NiB (space group P6₃/mmc, No. 194) by AM05 -> calculated band gap 0.0 eV [expt.: NiB (Cmcm): band gap 0 eV (metallic, no gap)]
Cs2SiAs2 (space group Ibam) by r2SCAN -> calculated band gap 1.4 eV